Computed values

Task: estimate the r²SCAN result for the inner-shell 2p electrons of S atoms in SnPtS (space group Pca2_1, No. 29) (reference: 2H-TaS2, in space group 194).
Answer: core-level binding energy referenced to the VBM 161.58 eV, core-level shift (CLS) 0.77 eV, initial-state shift 0.81 eV and final-state screening contribution to the chemical shift -0.04 eV

Q: What does HSE06 give for the Sr 3d5/2 core level of BaSr3Ti4O12 (space group I4mm)?
A: The core-level binding energy referenced to the VBM is 129.78 eV.